1. Y3Rh2Pt (P4/mmm, tetragonal): WC atomic volume 19.9 Å3/atom